SrPd6Si4 (P-6m2), neutral O interstitial, 33-atom cell / HSE06 / density of states within about 0.4 eV of the Fermi energy: 0.285 states/eV per atom
TaW2 (No. 139), neutral N interstitial (N(i)), supercell of 27 atoms / LAK / density of states within about 0.4 eV of the Fermi energy: 0.323 states/eV per atom